Relaxed structures from a DFT study of Ca on Al's site next to Mg on Al's site in AlN (P63mc)

They can include metastable forms and reference structures, such as a clean host or a free molecule. Learned potentials proposed many of the starting structures, and made any amorphous part.

A periodic cell (Al148CaMgN150, charge +1, net moment 1 μB), relaxed in DD-r2SCAN (23.6% exact exchange):
300
Lattice="15.468 0 0 -7.734 13.3956 0 0 0 14.8518" pbc="T T T"
N 1.545 9.433 1.764
N -0.34 12.698 1.764
N 0.008 1.792 1.89
N 3.089 1.791 1.889
N 6.16 1.816 1.881
N 9.279 1.787 1.898
N 12.41 1.831 1.887
N -1.538 4.469 1.889
N 1.548 4.46 1.889
N 4.635 4.463 1.887
N 7.729 4.469 1.894
N 10.83 4.47 1.891
N -3.091 7.145 1.89
N -0.012 7.104 1.881
N 3.105 7.107 1.881
N 6.187 7.139 1.894
N 9.281 7.145 1.89
N -4.639 9.827 1.89
N -1.535 9.831 1.885
N 4.64 9.822 1.898
N 7.738 9.825 1.891
N -6.18 12.51 1.889
N -3.135 12.514 1.881
N 6.243 12.512 1.887
N 3.402 12.682 1.899
Ca 1.533 11.603 2.216
Al 1.546 0.898 2.475
Al 4.622 0.905 2.478
Al 13.936 0.903 2.474
Al 7.703 1.024 2.519
Al 10.874 1.024 2.522
Al 0.003 3.571 2.475
Al 3.09 3.571 2.476
Al 6.176 3.598 2.481
Al 9.281 3.597 2.477
Al 12.388 3.6 2.479
Al -1.563 6.231 2.482
Al 1.548 6.231 2.478
Al 4.656 6.23 2.481
Al 7.738 6.254 2.478
Al 10.824 6.255 2.474
Al -0.091 8.833 2.519
Al 3.191 8.839 2.519
Al -3.111 8.921 2.474
Al 6.208 8.92 2.477
Al 9.281 8.927 2.474
Al -4.667 11.608 2.482
Al -1.678 11.581 2.519
Al 4.776 11.586 2.522
Al 7.765 11.609 2.479
N 1.548 0.894 4.366
N 4.642 0.894 4.367
N 7.733 0.897 4.378
N 10.828 0.909 4.39
N 13.921 0.894 4.369
N 0.001 3.575 4.366
N 3.094 3.574 4.366
N 6.186 3.573 4.368
N 9.28 3.573 4.368
N 12.377 3.578 4.37
N -1.545 6.255 4.369
N 1.547 6.254 4.367
N 4.64 6.252 4.368
N 7.735 6.253 4.366
N 10.829 6.255 4.364
N -3.088 8.935 4.363
N -0.001 8.931 4.376
N 3.096 8.929 4.379
N 6.187 8.931 4.368
N 9.283 8.931 4.364
N -4.637 11.611 4.369
N -1.548 11.61 4.376
N 4.654 11.603 4.39
N 7.74 11.61 4.37
N 1.549 11.612 4.468
Al 0.002 1.788 4.952
Al 3.09 1.789 4.953
Al 6.178 1.792 4.969
Al 9.282 1.796 4.98
Al 12.386 1.796 4.97
Al -1.544 4.466 4.957
Al 1.547 4.462 4.953
Al 4.638 4.465 4.958
Al 7.734 4.469 4.955
Al 10.829 4.47 4.954
Al -3.095 7.145 4.954
Al 0.002 7.135 4.97
Al 3.093 7.135 4.969
Al 6.19 7.143 4.955
Al 9.282 7.146 4.953
Al -4.642 9.823 4.954
Al -1.55 9.823 4.977
Al 1.55 9.833 4.991
Al 4.649 9.821 4.98
Al 7.738 9.824 4.954
Al -6.186 12.506 4.957
Al -3.102 12.51 4.97
Al 0.009 12.502 4.991
Al 3.096 12.505 4.981
Al 6.2 12.509 4.97
N 0.001 1.788 6.839
N 3.093 1.787 6.84
N -1.546 4.467 6.843
N 1.547 4.466 6.84
N 4.64 4.466 6.843
N 7.733 4.467 6.841
N 10.827 4.468 6.841
N -3.094 7.146 6.841
N 6.187 7.144 6.841
N 9.281 7.145 6.84
N -4.64 9.823 6.841
N 7.735 9.823 6.841
N -6.186 12.504 6.843
N 6.186 1.788 6.851
N 9.279 1.786 6.861
N 12.376 1.79 6.853
N -0.001 7.144 6.851
N 3.094 7.143 6.851
N -1.546 9.825 6.857
N 1.547 9.813 6.873
N 4.639 9.823 6.861
N -3.095 12.503 6.851
N -0.01 12.509 6.873
N 3.105 12.51 6.868
N 6.19 12.504 6.853
Al 1.546 0.895 7.428
Al 4.636 0.897 7.433
Al 7.73 0.898 7.448
Al 10.832 0.895 7.449
Al 13.925 0.896 7.432
Al 0 3.572 7.428
Al 3.092 3.572 7.428
Al 6.187 3.577 7.431
Al 9.281 3.579 7.432
Al 12.374 3.577 7.431
Al -1.551 6.25 7.43
Al 1.547 6.247 7.433
Al 4.644 6.25 7.431
Al 7.735 6.253 7.428
Al 10.826 6.253 7.428
Al -3.099 8.928 7.432
Al 0 8.927 7.448
Al 3.095 8.926 7.448
Al 6.192 8.928 7.432
Al 9.28 8.93 7.428
Al -4.644 11.608 7.43
Al -1.551 11.613 7.448
Al 1.551 11.613 7.435
Al 4.643 11.614 7.449
Al 7.737 11.608 7.431
N 1.546 0.894 9.315
N 4.636 0.896 9.317
N 7.729 0.894 9.334
N 10.828 0.89 9.338
N 13.924 0.896 9.315
N -0.001 3.572 9.315
N 3.092 3.572 9.316
N 6.186 3.575 9.317
N 9.28 3.579 9.315
N 12.372 3.576 9.315
N 1.546 6.247 9.317
N -1.551 6.25 9.315
N 4.642 6.25 9.317
N 7.734 6.252 9.315
N 10.825 6.252 9.317
N -3.1 8.928 9.316
N -0.002 8.928 9.335
N 3.091 8.927 9.334
N 6.192 8.928 9.315
N 9.279 8.93 9.317
N -4.644 11.607 9.315
N -1.551 11.61 9.335
N 1.547 11.611 9.34
N 4.637 11.613 9.338
N 7.735 11.607 9.315
Al 0 1.787 9.903
Al 3.088 1.788 9.901
Al 6.179 1.792 9.9
Al 9.28 1.796 9.898
Al 12.381 1.791 9.9
Al -1.548 4.463 9.899
Al 1.545 4.461 9.901
Al 4.638 4.465 9.9
Al 7.733 4.469 9.902
Al 10.827 4.467 9.903
Al -3.098 7.142 9.901
Al -0.003 7.133 9.897
Al 3.094 7.136 9.9
Al 6.189 7.144 9.902
Al 9.279 7.144 9.902
Al -4.646 9.823 9.901
Al -1.557 9.819 9.897
Al 1.546 9.824 9.914
Al 4.648 9.82 9.898
Al 7.734 9.823 9.903
Al -6.19 12.504 9.899
Al -3.105 12.507 9.897
Al -0.001 12.503 9.914
Al 3.092 12.503 9.939
Al 6.193 12.507 9.9
N 0.001 1.788 11.792
N 3.089 1.788 11.791
N 6.174 1.794 11.787
N 9.272 1.803 11.776
N 12.387 1.796 11.779
N -1.545 4.464 11.786
N 1.545 4.461 11.791
N 4.636 4.464 11.789
N 7.73 4.469 11.79
N 10.826 4.467 11.793
N -3.097 7.142 11.792
N -0.004 7.127 11.782
N 3.093 7.13 11.787
N 6.188 7.14 11.79
N 9.279 7.144 11.793
N -4.645 9.823 11.792
N -1.562 9.816 11.783
N 1.541 9.815 11.82
N 4.65 9.809 11.776
N 7.734 9.823 11.793
N -6.188 12.506 11.786
N -3.111 12.509 11.782
N -0.011 12.504 11.82
N 6.201 12.51 11.779
N 3.086 12.499 11.859
Al 7.73 0.921 12.345
Al -0.026 8.906 12.342
Al 3.115 8.914 12.345
Al -1.582 11.6 12.342
Al 1.543 0.894 12.374
Al 4.631 0.897 12.369
Al 10.83 0.937 12.375
Al 13.922 0.894 12.374
Al -0.002 3.57 12.374
Al 3.091 3.572 12.372
Al 6.184 3.58 12.37
Al 9.277 3.582 12.378
Al 12.377 3.576 12.375
Al -1.554 6.242 12.369
Al 1.545 6.243 12.369
Al 4.644 6.246 12.37
Al 7.733 6.252 12.376
Al 10.824 6.25 12.376
Al -3.107 8.924 12.373
Al 6.193 8.924 12.378
Al 9.277 8.929 12.376
Al -4.652 11.609 12.369
Al 1.525 11.598 12.408
Al 4.678 11.591 12.375
Al 7.738 11.611 12.375
N 7.724 0.927 14.236
N 10.828 1.054 14.223
N -0.047 8.881 14.23
N 3.117 8.906 14.236
N 4.779 11.53 14.223
N -1.614 11.595 14.23
N 1.548 0.895 14.266
N 4.635 0.896 14.265
N 13.923 0.895 14.269
N 0.002 3.573 14.266
N 3.093 3.573 14.265
N 6.182 3.582 14.262
N 9.265 3.602 14.271
N 12.387 3.603 14.263
N -1.556 6.244 14.26
N 1.546 6.247 14.265
N 4.645 6.243 14.262
N 7.734 6.252 14.268
N 10.824 6.255 14.268
N -3.104 8.925 14.269
N 6.204 8.903 14.271
N 9.282 8.927 14.268
N -4.652 11.606 14.26
N 7.766 11.606 14.263
N 1.416 11.535 14.352
Al 1.524 9.728 14.689
Al -0.095 12.532 14.689
Mg 3.141 12.531 14.671
Al 0 1.787 14.848
Al 3.087 1.791 14.848
Al 6.174 1.805 14.833
Al 9.284 1.816 14.832
Al 12.38 1.818 14.835
Al -1.542 4.467 14.847
Al 1.547 4.459 14.848
Al 4.636 4.464 14.845
Al 7.726 4.476 14.849
Al 10.829 4.47 14.843
Al -3.098 7.138 14.844
Al -0.015 7.113 14.834
Al 3.102 7.125 14.833
Al 6.192 7.133 14.849
Al 9.279 7.144 14.848
Al -4.649 9.824 14.844
Al -1.561 9.816 14.823
Al 4.668 9.813 14.832
Al 7.738 9.824 14.843
Al -6.184 12.507 14.847
Al -3.129 12.507 14.834
Al 6.217 12.493 14.835

A periodic cell (Al148CaMgN150, net moment 2 μB), relaxed in DD-r2SCAN (23.6% exact exchange):
300
Lattice="15.468 0 0 -7.734 13.3956 0 0 0 14.8518" pbc="T T T"
Al -0.001 1.784 0
Al 3.092 1.786 -0.001
Al 9.28 1.788 0.003
Al 12.374 1.785 -0.001
Al 1.547 4.456 -0.001
Al 7.733 4.465 0
Al 6.188 7.143 0.003
Al 1.549 9.825 0.026
Al 4.649 9.828 0
Al 7.732 9.824 -0.001
Al -6.19 12.503 0
Al -3.102 12.509 -0.001
Al 3.101 12.509 0
Al 6.188 12.504 0.004
N -0.001 1.783 1.891
N 3.09 1.785 1.888
N 6.181 1.79 1.886
N 9.279 1.786 1.893
N 12.376 1.785 1.886
N -1.551 4.448 1.879
N 1.545 4.455 1.889
N 4.64 4.459 1.886
N 7.732 4.465 1.89
N 10.825 4.463 1.888
N -3.103 7.139 1.879
N -0.011 7.106 1.851
N 3.096 7.124 1.874
N 6.186 7.144 1.893
N 9.277 7.144 1.888
N -4.658 9.829 1.879
N -1.586 9.834 1.851
N 4.655 9.832 1.878
N 7.733 9.827 1.886
N -6.19 12.504 1.891
N -3.104 12.508 1.889
N -0.017 12.516 1.874
N 3.107 12.511 1.878
N 6.189 12.504 1.894
N 1.53 9.815 1.973
Al -0.063 8.895 2.33
Al -1.565 6.228 2.446
Al -3.123 8.927 2.446
Al 1.546 0.893 2.474
Al 4.638 0.897 2.472
Al 7.727 0.903 2.477
Al 10.831 0.898 2.479
Al 13.92 0.893 2.476
Al -0.002 3.567 2.472
Al 3.095 3.568 2.472
Al 6.186 3.572 2.475
Al 9.278 3.572 2.477
Al 12.369 3.565 2.471
Al 1.551 6.242 2.455
Al 4.645 6.241 2.477
Al 7.732 6.25 2.477
Al 10.819 6.247 2.473
Al 3.139 8.902 2.478
Al 6.193 8.931 2.479
Al 9.272 8.93 2.471
Al -4.647 11.611 2.472
Al -1.553 11.618 2.455
Al 4.641 11.61 2.479
Al 7.733 11.61 2.476
Al 1.545 11.664 2.478
N -0.382 8.71 4.23
N -1.594 6.203 4.334
N 1.558 6.248 4.349
N 3.287 8.814 4.314
N -3.16 8.914 4.334
N -1.545 11.622 4.349
N 1.542 11.836 4.314
N 1.548 0.894 4.365
N 4.637 0.901 4.363
N 7.71 0.943 4.366
N 10.847 0.936 4.366
N 13.925 0.896 4.369
N 0.001 3.572 4.367
N 3.098 3.566 4.363
N 6.189 3.574 4.364
N 9.279 3.579 4.366
N 12.367 3.569 4.36
N 4.672 6.207 4.366
N 7.738 6.247 4.366
N 10.816 6.245 4.363
N 6.234 8.927 4.366
N 9.274 8.926 4.36
N -4.641 11.611 4.367
N 4.642 11.611 4.373
N 7.738 11.613 4.369
Al 9.281 1.795 4.947
Al 7.733 4.465 4.95
Al 10.823 4.463 4.95
Al -3.113 7.134 4.946
Al 3.145 7.107 4.945
Al 6.195 7.141 4.947
Al 9.276 7.143 4.95
Ca 1.429 9.756 4.925
Al 4.684 9.808 4.944
Al 3.102 12.549 4.944
Al -0.007 12.567 4.945
Al 0.003 1.783 4.952
Al 3.091 1.785 4.952
Al 6.175 1.804 4.955
Al 12.383 1.796 4.954
Al -1.563 4.432 4.954
Al 4.649 4.447 4.955
Al 1.557 4.452 4.952
Al -0.042 6.977 4.971
Al -4.678 9.827 4.954
Al 7.746 9.827 4.954
Al -1.713 9.872 4.971
Al -6.188 12.508 4.952
Al -3.1 12.519 4.952
Al 6.189 12.504 4.953
N 0.003 1.784 6.842
N 3.093 1.786 6.842
N 6.182 1.794 6.847
N 9.281 1.791 6.844
N 12.382 1.792 6.846
N -1.557 4.442 6.841
N 1.562 4.445 6.841
N 4.644 4.457 6.847
N 7.734 4.466 6.843
N 10.828 4.466 6.842
N 0.005 7.012 6.796
N -3.091 7.147 6.838
N 3.104 7.134 6.848
N 6.191 7.143 6.844
N 9.281 7.145 6.842
N -4.666 9.827 6.841
N 4.675 9.825 6.846
N 7.742 9.828 6.846
N -1.659 9.894 6.796
N -6.188 12.507 6.842
N -3.104 12.527 6.841
N -0.004 12.518 6.848
N 3.112 12.533 6.846
N 6.191 12.506 6.845
N 1.656 9.887 7.15
Al 1.548 0.894 7.427
Al 4.636 0.903 7.432
Al 7.727 0.911 7.431
Al 10.838 0.915 7.43
Al 13.925 0.895 7.428
Al 0.003 3.569 7.424
Al 3.099 3.564 7.432
Al 6.191 3.575 7.433
Al 9.281 3.577 7.426
Al 12.37 3.57 7.432
Al -1.547 6.227 7.428
Al 1.55 6.232 7.432
Al 4.652 6.238 7.431
Al 7.737 6.25 7.426
Al 10.829 6.253 7.425
Al -3.115 8.943 7.428
Al 6.211 8.929 7.43
Al 9.276 8.929 7.432
Al -4.642 11.614 7.424
Al -1.563 11.623 7.432
Al 4.646 11.613 7.429
Al 7.737 11.613 7.428
Mg -0.095 8.876 7.498
Al 3.201 8.889 7.489
Al 1.564 11.724 7.489
N 1.548 0.894 9.318
N 4.64 0.897 9.322
N 7.734 0.897 9.323
N 10.83 0.899 9.323
N 13.922 0.895 9.319
N 0.001 3.572 9.316
N 3.097 3.571 9.322
N 6.19 3.574 9.322
N 9.282 3.575 9.317
N 12.374 3.574 9.321
N 1.55 6.249 9.329
N 4.644 6.25 9.323
N -1.542 6.251 9.323
N 7.736 6.252 9.317
N 10.83 6.253 9.316
N -3.092 8.935 9.323
N 6.193 8.931 9.323
N 9.281 8.93 9.321
N -4.64 11.612 9.316
N -1.547 11.614 9.329
N 4.642 11.611 9.325
N 7.736 11.611 9.319
N 3.114 8.924 9.361
N 1.551 11.631 9.361
N 0.003 8.933 9.492
Al 0.001 1.787 9.901
Al 3.093 1.786 9.905
Al 6.186 1.79 9.905
Al 9.282 1.791 9.905
Al 12.378 1.79 9.905
Al -1.545 4.465 9.902
Al 1.548 4.462 9.903
Al 4.642 4.463 9.905
Al 7.736 4.467 9.904
Al 10.828 4.468 9.902
Al -3.09 7.147 9.9
Al 0.004 7.141 9.94
Al 3.095 7.132 9.924
Al 6.191 7.144 9.905
Al 9.283 7.144 9.902
Al -4.641 9.826 9.902
Al -1.548 9.829 9.94
Al 1.551 9.826 9.94
Al 4.657 9.83 9.925
Al 7.739 9.826 9.905
Al -6.186 12.504 9.901
Al -3.096 12.506 9.903
Al -0.01 12.511 9.924
Al 3.107 12.515 9.925
Al 6.191 12.506 9.903
N 0 1.785 11.791
N 3.092 1.786 11.794
N 6.186 1.788 11.794
N 9.281 1.789 11.793
N 12.376 1.786 11.793
N -1.548 4.46 11.792
N 1.548 4.459 11.793
N 4.641 4.464 11.794
N 7.734 4.466 11.793
N 10.826 4.465 11.791
N -3.096 7.143 11.791
N 0 7.127 11.833
N 3.096 7.144 11.81
N 6.189 7.144 11.793
N 9.279 7.144 11.791
N -4.646 9.826 11.792
N -1.562 9.833 11.833
N 1.565 9.834 11.832
N 4.647 9.825 11.81
N 7.734 9.826 11.793
N -6.189 12.504 11.791
N -3.099 12.508 11.793
N 0 12.506 11.81
N 3.098 12.508 11.81
N 6.189 12.504 11.792
Al 1.546 0.893 12.377
Al 4.638 0.896 12.377
Al 7.734 0.9 12.381
Al 10.828 0.9 12.382
Al 13.922 0.893 12.377
Al 0 3.569 12.375
Al 3.095 3.57 12.377
Al 6.188 3.573 12.377
Al 9.28 3.574 12.378
Al 12.372 3.571 12.374
Al -1.555 6.243 12.378
Al 1.552 6.24 12.384
Al 4.646 6.249 12.381
Al 7.734 6.251 12.378
Al 10.824 6.25 12.374
Al -3.106 8.928 12.378
Al 0.004 8.933 12.368
Al 3.099 8.932 12.398
Al 6.193 8.928 12.382
Al 9.278 8.93 12.374
Al -4.643 11.612 12.375
Al -1.555 11.621 12.384
Al 1.551 11.614 12.398
Al 4.646 11.613 12.385
Al 7.734 11.611 12.377
N 1.545 0.893 14.267
N 4.638 0.896 14.266
N 7.733 0.9 14.266
N 10.826 0.897 14.268
N 13.921 0.892 14.267
N -0.001 3.568 14.264
N 3.095 3.57 14.266
N 6.187 3.573 14.266
N 9.278 3.572 14.268
N 12.369 3.568 14.263
N -1.561 6.24 14.263
N 1.553 6.239 14.267
N 4.646 6.248 14.266
N 10.82 6.247 14.263
N 7.732 6.25 14.268
N -3.111 8.924 14.263
N 0 8.931 14.288
N 3.092 8.931 14.293
N 6.189 8.927 14.268
N 9.274 8.928 14.263
N -4.645 11.612 14.264
N -1.555 11.622 14.267
N 1.546 11.609 14.293
N 4.644 11.612 14.268
N 7.733 11.61 14.267
Al -1.551 4.454 14.844
Al 10.824 4.463 14.849
Al -3.104 7.139 14.842
Al -0.004 7.122 14.815
Al 3.098 7.135 14.848
Al 9.277 7.143 14.849
Al -4.653 9.826 14.844
Al -1.569 9.832 14.815
Al -0.007 12.512 14.848
Al 6.185 1.789 14.85
Al 4.641 4.463 14.85

A periodic cell (Al148CaMgN150, charge -1, net moment 1 μB), relaxed in DD-r2SCAN (23.6% exact exchange):
300
Lattice="15.468 0 0 -7.734 13.3956 0 0 0 14.8518" pbc="T T T"
Al 0 1.787 0
Al 3.093 1.788 0.002
Al 6.184 1.794 0
Al -1.541 4.474 0.001
Al 1.548 4.465 0.002
Al 4.638 4.465 0
Al 7.724 4.472 0.001
Al -3.095 7.143 -0.001
Al -0.011 7.132 0.004
Al 3.098 7.139 0
Al 6.187 7.133 0.001
Al -4.643 9.824 -0.001
Al -6.178 12.504 0.001
Al -3.111 12.501 0.004
N 1.547 9.541 1.803
N -0.245 12.645 1.803
N 0.007 1.791 1.893
N 3.086 1.791 1.892
N 6.15 1.839 1.89
N 9.272 1.789 1.898
N 12.412 1.838 1.887
N -1.542 4.468 1.893
N 1.547 4.458 1.892
N 4.637 4.464 1.891
N 7.727 4.473 1.896
N 10.824 4.468 1.894
N -3.1 7.142 1.893
N -0.028 7.092 1.893
N 3.12 7.087 1.89
N 6.19 7.136 1.896
N 9.278 7.144 1.892
N -4.647 9.82 1.893
N -1.549 9.823 1.888
N 4.638 9.816 1.898
N 7.734 9.82 1.894
N -6.184 12.506 1.893
N -3.153 12.506 1.893
N 6.25 12.511 1.887
N 3.476 12.724 1.862
Ca 1.624 11.655 2.314
Al 1.549 0.895 2.475
Al 4.633 0.895 2.468
Al 7.677 0.927 2.469
Al 13.932 0.9 2.473
Al 10.866 1.03 2.515
Al 0.002 3.574 2.475
Al 3.093 3.573 2.475
Al 6.176 3.591 2.482
Al 9.27 3.582 2.475
Al 12.386 3.603 2.479
Al -1.559 6.241 2.482
Al 1.545 6.245 2.468
Al 4.65 6.233 2.482
Al 7.736 6.253 2.479
Al 10.823 6.255 2.475
Al -3.093 8.932 2.471
Al -0.007 8.882 2.466
Al 3.094 8.866 2.469
Al 6.189 8.918 2.475
Al 9.28 8.926 2.475
Al -4.656 11.605 2.482
Al -1.593 11.629 2.466
Al 4.777 11.576 2.515
Al 7.766 11.605 2.479
N 1.546 0.893 4.368
N 4.637 0.894 4.366
N 7.727 0.902 4.371
N 10.829 0.912 4.39
N 13.92 0.893 4.37
N -0.002 3.573 4.368
N 3.093 3.573 4.368
N 6.184 3.579 4.374
N 9.278 3.576 4.37
N 12.375 3.579 4.372
N -1.553 6.25 4.374
N 1.546 6.249 4.366
N 4.644 6.247 4.374
N 7.735 6.253 4.37
N 10.825 6.253 4.367
N -3.095 8.93 4.366
N -0.002 8.926 4.369
N 3.097 8.922 4.371
N 6.188 8.928 4.37
N 9.28 8.929 4.367
N -4.646 11.607 4.374
N -1.553 11.612 4.369
N 4.657 11.603 4.39
N 7.739 11.608 4.372
N 1.562 11.619 4.57
Al 0.001 1.788 4.95
Al 3.093 1.786 4.949
Al 1.546 4.466 4.949
Al -0.001 7.145 4.95
Al -1.542 9.827 4.945
Al -3.094 12.502 4.95
Al 6.183 1.788 4.952
Al 9.269 1.788 4.963
Al 12.381 1.795 4.967
Al -1.545 4.468 4.956
Al 4.638 4.465 4.957
Al 7.732 4.467 4.953
Al 10.825 4.468 4.952
Al -3.096 7.147 4.951
Al 3.093 7.141 4.952
Al 6.187 7.143 4.953
Al 9.28 7.145 4.953
Al -4.64 9.822 4.951
Al 1.547 9.825 4.975
Al 4.635 9.814 4.963
Al 7.734 9.821 4.952
Al -6.185 12.504 4.956
Al 0.001 12.504 4.975
Al 3.104 12.51 5.002
Al 6.198 12.505 4.967
N 0.001 1.788 6.84
N 3.091 1.787 6.84
N 6.182 1.792 6.844
N -1.546 4.465 6.844
N 1.546 4.464 6.84
N 4.638 4.465 6.845
N 7.733 4.467 6.843
N 10.826 4.468 6.842
N -3.097 7.144 6.841
N -0.003 7.139 6.842
N 3.095 7.138 6.844
N 6.188 7.143 6.843
N 9.28 7.145 6.843
N -4.643 9.822 6.841
N -1.548 9.823 6.842
N 7.735 9.823 6.842
N -6.188 12.504 6.844
N -3.1 12.504 6.842
N 9.28 1.788 6.854
N 12.378 1.793 6.853
N 1.547 9.799 6.872
N 4.64 9.823 6.854
N -0.022 12.516 6.872
N 3.122 12.52 6.884
N 6.194 12.504 6.853
Al 1.547 0.894 7.426
Al 4.638 0.894 7.424
Al 7.726 0.897 7.436
Al 10.831 0.9 7.449
Al 13.925 0.896 7.43
Al 0 3.573 7.426
Al 3.091 3.572 7.426
Al 6.185 3.574 7.427
Al 9.279 3.576 7.427
Al 12.374 3.578 7.429
Al -1.549 6.252 7.424
Al 1.545 6.25 7.424
Al 4.64 6.25 7.427
Al 7.734 6.252 7.428
Al 10.826 6.253 7.428
Al -3.094 8.931 7.423
Al -0.003 8.926 7.432
Al 3.092 8.923 7.436
Al 6.189 8.929 7.427
Al 9.281 8.93 7.428
Al -4.642 11.609 7.424
Al -1.553 11.611 7.432
Al 1.548 11.611 7.394
Al 4.647 11.611 7.449
Al 7.738 11.608 7.429
N 1.546 0.894 9.316
N 4.636 0.895 9.312
N 7.729 0.898 9.321
N 10.828 0.896 9.336
N 13.925 0.896 9.313
N 0 3.572 9.316
N 3.092 3.572 9.316
N 6.186 3.575 9.315
N 9.28 3.58 9.312
N 12.373 3.578 9.315
N 1.546 6.248 9.312
N -1.551 6.251 9.313
N 4.641 6.25 9.315
N 7.734 6.252 9.316
N 10.825 6.252 9.317
N -3.099 8.928 9.312
N -0.006 8.927 9.32
N 3.095 8.925 9.321
N 6.192 8.927 9.312
N 9.28 8.93 9.317
N -4.643 11.608 9.313
N -1.554 11.608 9.32
N 1.549 11.612 9.309
N 4.643 11.61 9.336
N 7.737 11.607 9.315
Al 0.001 1.788 9.904
Al 3.092 1.786 9.902
Al 6.182 1.788 9.9
Al 9.275 1.793 9.898
Al 12.38 1.791 9.9
Al -1.547 4.467 9.901
Al 1.546 4.465 9.902
Al 4.639 4.465 9.901
Al 7.732 4.466 9.902
Al 10.826 4.466 9.904
Al -3.095 7.145 9.901
Al -0.001 7.141 9.897
Al 3.092 7.14 9.9
Al 6.187 7.144 9.902
Al 9.279 7.145 9.903
Al -4.642 9.823 9.901
Al -1.552 9.821 9.897
Al 1.545 9.828 9.896
Al 4.643 9.817 9.898
Al 7.733 9.823 9.904
Al -6.187 12.503 9.901
Al -3.098 12.504 9.897
Al 0.002 12.5 9.896
Al 3.086 12.499 9.928
Al 6.193 12.506 9.9
N 0.004 1.789 11.793
N 3.091 1.788 11.791
N 6.177 1.791 11.785
N 9.269 1.802 11.771
N 12.39 1.798 11.776
N -1.544 4.467 11.787
N 1.546 4.464 11.791
N 4.637 4.464 11.788
N 7.73 4.469 11.789
N 10.826 4.467 11.793
N -3.096 7.143 11.79
N -0.002 7.133 11.78
N 3.092 7.134 11.785
N 6.187 7.141 11.789
N 9.279 7.144 11.793
N -4.644 9.823 11.79
N -1.557 9.819 11.778
N 1.542 9.816 11.787
N 4.647 9.807 11.771
N 7.734 9.822 11.793
N -6.185 12.505 11.787
N -3.105 12.508 11.78
N -0.009 12.504 11.787
N 3.087 12.5 11.839
N 6.205 12.512 11.776
Al 1.547 0.893 12.377
Al 4.638 0.893 12.377
Al 7.732 0.901 12.361
Al 10.826 0.931 12.369
Al 13.921 0.894 12.376
Al -0.001 3.574 12.377
Al 3.093 3.573 12.376
Al 6.184 3.573 12.375
Al 9.276 3.576 12.382
Al 12.377 3.577 12.378
Al 4.639 6.25 12.375
Al -1.548 6.251 12.375
Al 1.545 6.251 12.377
Al 7.732 6.251 12.378
Al 10.826 6.252 12.379
Al -3.097 8.93 12.378
Al -0.011 8.921 12.361
Al 3.098 8.926 12.361
Al 6.187 8.926 12.382
Al 9.28 8.931 12.379
Al -4.642 11.61 12.375
Al -1.562 11.606 12.361
Al 1.517 11.593 12.424
Al 4.672 11.591 12.369
Al 7.739 11.611 12.378
N 7.726 0.921 14.238
N 10.83 1.061 14.209
N -0.041 8.889 14.233
N 3.113 8.911 14.238
N 4.786 11.529 14.209
N -1.604 11.597 14.233
N 1.548 0.895 14.268
N 4.636 0.895 14.268
N 13.925 0.896 14.269
N 0.002 3.574 14.268
N 3.092 3.572 14.267
N 6.181 3.58 14.262
N 9.264 3.603 14.271
N 12.389 3.606 14.264
N -1.554 6.248 14.262
N 1.545 6.248 14.268
N 4.643 6.243 14.262
N 7.733 6.252 14.268
N 10.824 6.255 14.268
N -3.105 8.925 14.267
N 6.204 8.902 14.271
N 9.282 8.927 14.268
N 1.421 11.538 14.308
N -4.648 11.607 14.262
N 7.77 11.606 14.264
Mg 3.133 12.526 14.674
Al 9.279 1.804 14.836
Al 12.375 1.817 14.835
Al 10.826 4.468 14.847
Al 1.522 9.747 14.824
Al -1.55 9.823 14.841
Al 4.655 9.815 14.836
Al 7.735 9.822 14.847
Al -0.079 12.521 14.824
Al 6.213 12.489 14.835
Al 9.278 7.144 14.85
